Simulation summary

| Compound | Symmetry | Case | Theory | Net spin moment of the cell [μB] | Largest spin moment on one atom [μB] |
|---|---|---|---|---|---|
| Mg2TiGeO6 | R3 | F substituting for O (site 2 of 2), 1 in 24 | GGA-PBE | 0.999 | 0.336 |